Task: estimate the DFT-LDA result for MnFe5Se6 (#164) ((0001) in-plane biaxial strain of -1.2%).
Answer: calculated band-gap energy 0.0 eV

Task: estimate the PET-MAD-S 1.6 (machine-learned potential) result for CaMgAsI (#25) (remark: without LO-TO splitting).
Answer: highest Γ-point phonon frequency 335 cm⁻¹

Q: What does DFT (PBEsol) give for Ni4Ti3Al (#229)?
A: The formation energy from the elements is -0.4 eV atom⁻¹.

Q: What does DFT (PBE) give for EuTe (europium telluride) (#225) (ε_[111] = -1%, uniaxial)?
A: The mean Fermi speed is 1.662 10⁵ m/s and the maximum spin magnetic moment on a single atom is 6.792 μB.
In experiments on unstrained EuTe (NaCl type, Fm-3m), the ordered moment is 6.94 μB (for Eu, extrapolated to 0 K).

Q: What does CHGNet 0.3.0 (machine-learned potential) give for La2MnAlO6 (#123)?
A: The cell volume per atom is 12 A^3/atom.

Task: estimate the DFT (PBEsol) result for Ag2CuO3 (#15) (ε_[100] = +1.5%, uniaxial).
Answer: cell volume per atom 13 A^3/atom

Q: What does r2SCAN meta-GGA give for Zr3W3C5 (#8)?
A: The average nearest-neighbor distance at the 5-coordinate Zr site is 2.302 Å.

Task: estimate the Stillinger-Weber (force field) result for Cd2ZnS2Se (#156) (ε_[11-20] = +2.4%, uniaxial).
Answer: cell volume per atom 24 A^3/atom

Task: estimate the HSE06@PBE result for Zr2N2S (P63/mmc) (-1.5% uniaxial strain along [1-100]).
Answer: calculated minimum direct band gap 2.831 eV

Task: estimate the vdW-DF result for GaTaSe4 (#65) (fixed CrTaSe4 cell).
Answer: density of states within about 0.2 eV of the Fermi energy 0.206 states/eV per atom

Q: What does DFT (PBEsol) give for MnGa4 (#229) (remark: doubtful)?
A: The density of states within about 0.4 eV of the Fermi energy is 0.372 states/eV per atom.

Task: estimate the bond-order (force field) result for ordered Cd0.5Zn0.5Te (#156) (at 1.5 gigapascals) (remark: without LO-TO splitting).
Answer: highest Γ-point phonon frequency 234 cm⁻¹

Task: estimate the DFT (PBEsol) result for Cu2CdO4 (#160) (remark: doubtful: it includes the strain energy of another functional's geometry).
Answer: formation energy from the elements -0.5 eV atom⁻¹

Q: What does r2SCAN meta-GGA give for CrN (I4/mmm) (-4.5% biaxial strain in the (001) plane, other dimensions held)?
A: The magnetic moment is 0.0 μB/atom.

Task: estimate the DFT (PBEsol) result for InGa2Sb3 (P3m1).
Answer: lowest Γ-point phonon frequency excluding acoustic modes (imaginary reported as negative) 31.14 cm⁻¹

Task: estimate the DFT (PBEsol) result for W3MoO12 (I4mm) (-0.5% biaxial strain in the (001) plane).
Answer: ΔE vs. the undeformed cell 1.101 meV/atom and average in-plane stress (σxx + σyy)/2 (tensile > 0) -2.244 GPa

Task: estimate the WC result for a sheet of TaNbS2Se2 (remark: doubtful).
Answer: density of states within about 0.2 eV of the Fermi energy 0.514 states/eV per atom

Task: estimate the DFT (PBEsol) result for TaNb2Ru9 (#65) ((100) in-plane biaxial strain of -0.8%).
Answer: cell volume per atom 14 A^3/atom

Q: What does DFT (PBE) give for WMn2Sn (Fm-3m) (+3.6% biaxial strain in the (001) plane) (remark: doubtful)?
A: The density of states within about 0.2 eV of the Fermi energy is 0.368 states/eV per atom.

Q: What does DFT (PBE) give for Cu6GaSn (#25) ((001) plane strained biaxially by +1.6%, remaining dimensions unchanged) (remark: doubtful: the k-mesh, or the interpolation on it, may be too coarse)?
A: The density of states within about 0.2 eV of the Fermi energy is 0.293 states/eV per atom.

Task: estimate the r2SCAN meta-GGA result for Au2AgGe (Amm2).
Answer: volumetric mass density 13.48 g/cm3, mean nearest-neighbor separation 2.851 Å, lattice parameter along the a axis 4.738 Å, b 5.769 Å, unit-cell parameter c 10.36 Å and average nearest-neighbor distance at the 12-coordinate Ge site 2.926 Å

Q: What does DFT (PBE) give for HfNb2N3 (#164)?
A: The cell volume per atom is 11 A^3/atom.

Task: estimate the PBE+U result for CdCr3Mn4O12 (R-3).
Answer: magnetic moment 1.2 μB/atom

Task: estimate the DFT (PBE) result for Na2CoGaO4 (#164) (at 5 gigapascals).
Answer: cell volume per atom 10 A^3/atom